DFT results

## orthorhombic RhSi (Pnma), Zn solute, element-rich limits at μi = μi(pure element) or where a vacancy formation energy reaches zero, other compounds neglected
r²SCAN results
remark: this method missed its lab check
activation energy for Si-vacancy-mediated diffusion at equilibrium under Rh-rich conditions, referenced to the most stable site: 1.99 eV
Q (V_Si mechanism, equilibrium, Si-rich, from the most stable site): 4.72 eV

## tetragonal WSi2 (I4/mmm), Be solute, element-rich limits at μi = μi(pure element) or where a vacancy formation energy reaches zero, other compounds neglected
r²SCAN results
remark: this method missed its lab check; may not be converged with the cell's size; this route is in doubt
activation energy for Si-vacancy-mediated diffusion at equilibrium under W-rich conditions, referenced to the most stable site: 2.70 eV
Q (V_Si mechanism, equilibrium, Si-rich, from the most stable site): 3.16 eV

## TiSi (Pnma), dissolved Sn, rich limits set by the pure elements or spontaneous vacancies, ignoring other compounds
r²SCAN results
remark: this method missed its lab check
activation energy for Si-vacancy-mediated diffusion at equilibrium under Ti-rich conditions, referenced to the most stable site: 4.25 eV
Q (V_Si mechanism, equilibrium, Si-rich, from the most stable site): 5.86 eV

## orthorhombic ZrSi2 (Cmcm), Pt solute, element-rich limits at μi = μi(pure element) or where a vacancy formation energy reaches zero, other compounds neglected
PBEsol on r2SCAN geometries results
remark: the same calculation in r2SCAN missed its lab check
activation energy for Si-vacancy-mediated diffusion at equilibrium under Zr-rich conditions, referenced to the most stable site: 2.12 eV
Q (V_Si mechanism, equilibrium, Si-rich, from the most stable site): 3.26 eV